Computed values

| Formula | Space group | System | Method | Result |
|---|---|---|---|---|
| Mg2Zn2Al | - | (100) film, about 13 Å thick (on the ordered crystal's own axes), with In for the outermost Mg | HISS | near-Fermi-level density of states (DOS, window half-width ≈ 0.2 eV) 0.337 states/eV per atom |
| Ga₇BAs₄Sb₄ | P1 | neutral Ga vacancy (site 1 of 7), simulation box of 32 atoms | HSE06 | theoretical HOMO-LUMO gap 0.000 eV |